DFT results

| formula | space group | system | method | γ_surf [J m-2] |
|---|---|---|---|---|
| SrLaScO4 | No. 36 | (131)-oriented surface | r2SCAN | 1.09 |
| Y4N2Te2S | No. 12 | (20-1)-oriented surface | r2SCAN+rVV10 | 0.88 |
| BiSb2Te3 | P-3m1 | (0001) surface | r2SCAN | 0.04 |
| Ti3GeC | Cmcm | (130) surface | r2SCAN | 1.90 |